DFT results

- aqueous [Si(C2H3O2)2(OH)3]⁻, trigonal bipyramidal, singlet, ligand bound by 2 carboxyl O; ligand, in any protonation state: acetate: B3LYP-D4/C-PCM with no outer waters O–H bond length of the H with the most positive partial charge 0.968 Å, zero-point energy 386.3 kJ mol⁻¹, number of atoms coordinated to Si 5
- [Si(C₆H₅O₃)(OH)₃](aq), tetrahedral, singlet, ligand bound by 1 phenolic O; ligand, in any protonation state: maltolate: B3LYP-D4/C-PCM with no outer waters O–H bond length of the H with the most positive partial charge 0.968 Å, zero-point energy 382.7 kJ mol⁻¹, number of atoms coordinated to Si 4
- dication [Cu(N₂H₄)(H₂O)₅]²⁺ in water, octahedral, doublet, ligand bound by 1 amine N; ligand, in any protonation state: hydrazine: B3LYP-D4/C-PCM with no outer waters O–H bond length of the H with the most positive partial charge 0.972 Å, zero-point energy 468.9 kJ mol⁻¹, number of atoms coordinated to Cu 6
- [Ti(C₂H₄NO₂)(OH)₃(H₂O)](aq), distorted octahedral, singlet, ligand bound by 1 amine N and 1 carboxyl O; ligand, in any protonation state: glycinate: B3LYP-D4/C-PCM with no outer waters O–H bond length of the H with the most positive partial charge 0.971 Å, zero-point energy 348.5 kJ mol⁻¹, number of atoms coordinated to Ti 6
- triply charged cation [Ga(C₆H₅N₃)(H₂O)₅]³⁺ in water, octahedral, singlet, ligand bound by 1 ring N, protonated at ring N; ligand, in any protonation state: benzotriazole: B3LYP-D4/C-PCM with no outer waters O–H bond length of the H with the most positive partial charge 0.974 Å, zero-point energy 619.5 kJ mol⁻¹, number of atoms coordinated to Ga 6
- [Co(CH₂N₅)(H₂O)₅]⁺ dissolved in water, octahedral, quartet, ligand bound by 1 ring N; ligand, in any protonation state: 5-aminotetrazolate: B3LYP-D4/C-PCM with no outer waters O–H bond length of the H with the most positive partial charge 0.971 Å, zero-point energy 464.7 kJ mol⁻¹, number of atoms coordinated to Co 6
- aqueous-phase [MoO₂(C₂H₂O₃)(OH)(H₂O)]−, distorted octahedral, singlet, ligand bound by 1 alcohol O and 1 carboxyl O; ligand, in any protonation state: glycolate: B3LYP-D4/C-PCM with no outer waters O–H bond length of the H with the most positive partial charge 0.970 Å, zero-point energy 232.1 kJ mol⁻¹, number of atoms coordinated to Mo 6
- aqueous [TiOF(H2O)4]⁺, distorted octahedral, singlet: B3LYP-D4/C-PCM with no outer waters O–H bond length of the H with the most positive partial charge 0.972 Å, zero-point energy 271.5 kJ mol⁻¹, number of atoms coordinated to Ti 6
- triply charged cation [In(CH₄N₂S)(H₂O)₅]³⁺ in water, octahedral, singlet, ligand bound by 1 S; ligand, in any protonation state: thiourea: B3LYP-D4/C-PCM with no outer waters O–H bond length of the H with the most positive partial charge 0.974 Å, zero-point energy 491.8 kJ mol⁻¹, number of atoms coordinated to In 6
- aqueous [Y(NO3)(H2O)7]²⁺, capped square antiprismatic, singlet, ligand bound by 2 O; ligand, in any protonation state: nitrate: B3LYP-D4/C-PCM with no outer waters O–H bond length of the H with the most positive partial charge 0.971 Å, zero-point energy 486.6 kJ mol⁻¹, number of atoms coordinated to Y 9
- dication [Ga(C₇H₅O₂)(H₂O)₅]²⁺ in water, octahedral, singlet, ligand bound by 1 carboxyl O; ligand, in any protonation state: benzoate: B3LYP-D4/C-PCM with no outer waters O–H bond length of the H with the most positive partial charge 0.974 Å, zero-point energy 606.8 kJ mol⁻¹, number of atoms coordinated to Ga 6
- [CoF(OH)(H₂O)₄](aq), oct., spin mult. 4: B3LYP-D4/C-PCM with no outer waters O–H bond length of the H with the most positive partial charge 0.971 Å, zero-point energy 287.5 kJ mol⁻¹, number of atoms coordinated to Co 6
- aqueous [WO2(HPO4)(H2PO4)(OH)(H2O)]²⁻, distorted octahedral, singlet, ligand bound by 2 phosphoryl O, protonated at phosphoryl O ×3; ligand, in any protonation state: phosphate: B3LYP-D4/C-PCM with no outer waters O–H bond length of the H with the most positive partial charge 0.973 Å, zero-point energy 289.4 kJ mol⁻¹, number of atoms coordinated to W 6
- aqueous [ScF5(H2O)]²⁻, octahedral, singlet: B3LYP-D4/C-PCM with no outer waters O–H bond length of the H with the most positive partial charge 0.970 Å, zero-point energy 83.4 kJ mol⁻¹, number of atoms coordinated to Sc 6
- [CeF₄(H₂O)₄](aq), DD-8 geometry, singlet: B3LYP-D4/C-PCM with no outer waters O–H bond length of the H with the most positive partial charge 0.971 Å, zero-point energy 265.2 kJ mol⁻¹, number of atoms coordinated to Ce 8
- dication [Ce(C₂H₄NO₂)(H₂O)₇]²⁺ in water, tricapped trigonal prismatic, doublet, ligand bound by 2 carboxyl O; ligand, in any protonation state: glycinate: B3LYP-D4/C-PCM with no outer waters O–H bond length of the H with the most positive partial charge 0.970 Å, zero-point energy 615.0 kJ mol⁻¹, number of atoms coordinated to Ce 9
- aqueous [Ta(C5HF6O2)(OH)4], distorted octahedral, singlet, ligand bound by 2 carbonyl O; ligand, in any protonation state: hexafluoroacetylacetonate: B3LYP-D4/C-PCM with no outer waters O–H bond length of the H with the most positive partial charge 0.970 Å, zero-point energy 305.3 kJ mol⁻¹, number of atoms coordinated to Ta 6
- [Zn(C₂H₃O₂)₂(H₂O)₄](aq), octahedral, singlet, ligand bound by 2 carboxyl O; ligand, in any protonation state: acetate: B3LYP-D4/C-PCM with no outer waters O–H bond length of the H with the most positive partial charge 0.971 Å, zero-point energy 520.7 kJ mol⁻¹, number of atoms coordinated to Zn 6
- dication [Ru(NH₃)(H₂O)₅]²⁺ in water, octahedral, S = 0: B3LYP-D4/C-PCM with no outer waters O–H bond length of the H with the most positive partial charge 0.972 Å, zero-point energy 433.3 kJ mol⁻¹, number of atoms coordinated to Ru 6
- [YF₂(OH)(H₂O)₄](aq), capped octahedral, singlet: B3LYP-D4/C-PCM with no outer waters O–H bond length of the H with the most positive partial charge 0.970 Å, zero-point energy 286.9 kJ mol⁻¹, number of atoms coordinated to Y 7
- aqueous-phase [Ge(C₂O₄)(OH)₃(H₂O)]−, distorted octahedral, singlet, ligand bound by 2 carboxyl O; ligand, in any protonation state: oxalate: B3LYP-D4/C-PCM with no outer waters O–H bond length of the H with the most positive partial charge 0.972 Å, zero-point energy 240.4 kJ mol⁻¹, number of atoms coordinated to Ge 6
- [Fe(C₂H₆O₇P₂)(H₂O)₄](aq), octahedral, quintet, ligand bound by 2 phosphoryl O, protonated at alcohol O and phosphoryl O ×2; ligand, in any protonation state: 1-hydroxyethane-1,1-diphosphonate: B3LYP-D4/C-PCM with no outer waters O–H bond length of the H with the most positive partial charge 0.971 Å, zero-point energy 539.1 kJ mol⁻¹, number of atoms coordinated to Fe 6
- [Zn(SO₃)(H₂O)₅](aq), octahedral, singlet, ligand bound by 1 O; ligand, in any protonation state: sulfite: B3LYP-D4/C-PCM with no outer waters O–H bond length of the H with the most positive partial charge 0.971 Å, zero-point energy 350.3 kJ mol⁻¹, number of atoms coordinated to Zn 6
- dication [Ni(C₂H₇NO)₂(H₂O)₂]²⁺ in water, octahedral, triplet, ligand bound by 2 alcohol OH and 2 amine N, protonated at coordinated alcohol O ×2; ligand, in any protonation state: ethanolamine: B3LYP-D4/C-PCM with no outer waters O–H bond length of the H with the most positive partial charge 0.971 Å, zero-point energy 664.4 kJ mol⁻¹, number of atoms coordinated to Ni 6